DFT results

Cs$_2$CaZn$_2$S$_4$ in C2/m, no. 12, +2% uniaxial strain parallel to [010] by DFT-r2SCAN (remark: doubtful) => hole mass (harmonic mean over directions) 1.000 m_e